First-principles data

rutile SnO₂ (P4₂/mnm, No. 136), (Ga_{Sn} + V_{O}) complex, charge +2, spin 1/2, about Cs symmetry, nucleus: Sn with 6 O at 2.02 to 2.20 Å, 2.2 Å from the atom with the most spin by DD-PBE0 on HSE06 geometries (remark: the isotropic part lacks core polarization) → isotropic ¹¹⁹Sn hyperfine coupling a 118 MHz, axial ¹¹⁹Sn hyperfine coupling b (A∥ = a + 2b) 6.12 MHz